Task: estimate the DFT (r2SCAN) result for a neutral Ta-on-Al antisite in AlTaO4 [Pbcn] (48-atom cell).
Answer: average nearest-neighbor outward relaxation at the defect site 0.122 Å and maximum displacement of a host atom from its unrelaxed position 0.260 Å